Calculated properties

YbYI5 in R3m was studied in r²SCAN+rVV10, where its average volume per atom equals 42.3 Å3/atom.
trigonal Ni$_2$TiRuCl$_{12}$ in P312 was studied in r²SCAN+U+rVV10 (remark: the magnetic order is undecided), where its magnetic moment equals 0.12 μ_B/atom.
Within PBEsol+DMFT at 600 K with a fixed double counting, paramagnetic, orthorhombic Mn$_3$AlB$_4$ in Pmmm (double counting: fixed, bands: pbesol, kelvin: 600) is found to have an energy gap from paramagnetic DMFT of 0.0 eV, a largest long-lived local moment along one axis in paramagnetic DMFT of 1.53 Bohr magnetons and a largest equal-time local moment along one axis in DMFT of 2.35 Bohr magnetons.
rhombohedral Gd$_7$Ni$_4$Sb$_7$ in R3 was studied in HSE, where its calculated electronic band gap equals 0.00 eV.
Within r²SCANh, rhombohedral Cu$_2$OsTaO$_6$ in R-3 is found to have a site magnetic moment (max.) of 1.25 Bohr magnetons, a saturation magnetisation μ_0M_s of 0.00 T and an energetic preference for ferromagnetism over the lowest-lying alternative ordering of -74 meV per magnetic atom.
Within r²SCAN+DMFT at 600 K, CuMnFeO4 in P4122 (double counting: following, kelvin: 600) is found to have a magnetic-ion character at the poorer band edge in DMFT, set to 0 if gapless or if a wide band determines the gap of 52 %.
Within r²SCAN+U, orthorhombic Cu$_2$In$_2$O$_5$ in Pna2$_1$ is found to have an E$_{form}$ of -1.43 eV per atom.
Within r²SCAN+rVV10, ScAlP2 in Pmn21 is found to have an E$_{form}$ of -1.01 eV per atom.
La2FeCrO6 in P21/c was studied in r²SCAN+U, where its calculated min. direct gap equals 2.40 eV.
Within r²SCAN, tetragonal MnNiAl$_2$ in P4/mmm is found to have a compression modulus of 112 GPa.
Within HSE, MgMn3Te4 in P4/nmm is found to have a calculated electronic band gap of 0.76 eV.
monoclinic SiN$_2$O$_7$ in Pc was studied in r²SCAN+rVV10 (remark: the magnetic order is undecided), where its magnetic moment equals 0.00 μ_B/atom.
orthorhombic TaMnFe$_2$OsGe in Cmc2$_1$ was studied in r²SCAN+rVV10, where its E$_{form}$ equals -0.19 eV per atom.
monoclinic Ag$_2$HfO$_3$ in Cm was studied in r²SCAN, where its E$_{form}$ equals -1.94 eV per atom.
ScNbFe3Ge in P63mc (double counting: fixed, bands: pbesol, kelvin: 600) was studied in PBEsol+DMFT at 600 K with a fixed double counting, where its magnetic-ion character at the poorer band edge in DMFT, set to 0 if gapless or if a wide band determines the gap equals 0.00 %.
monoclinic MnMoO(PO$_4$) in C2/c was studied in r²SCAN (remark: not an altermagnet), where its current spin polarization P (maximized over direction) equals 0.00 %, its max. AM spin splitting equals 0.00 eV and its mean altermagnetic band splitting equals 0.000 eV.